According to strained cells' stresses (r²SCAN+rVV10), β-gallium monoselenide in P6₃/mmc (temperature: 300, bands: hse06, carriers: holes, doping: 19) has a longitudinal modulus CL as entered in AMSET of 58 GPa.
According to HSE06 hybrid DFT, ilmenite-type ZnMnO₃ has a HSE06 fully quasi-harmonic mean linear CTE at room temperature of 8.6 ppm/K and a fraction of the positive contribution to thermal expansion canceled by modes with negative Grüneisen parameters at room temperature (HSE06) of 0.00 %.